First-principles data

According to r2SCAN+rVV10, a top Ga atom (originally bonded to 5 F) carrying 2 Me2amd (the surface has 2 F fewer; Me2amd = N,N'-dimethylacetamidinate) on GaF3(01-12) at its fivefold site (2.01 nm² cell) (remark: a state may be metastable) has a Bader charge of the Ga atom of 2.03 e, a total Bader charge of the ligands of -0.82 e, an outward displacement of the Ga atom of 1.14 Å, a length of the Ga atom's shortest bond to the surface of 1.90 Å and a number of the Ga atom's remaining bonds to the surface of 3.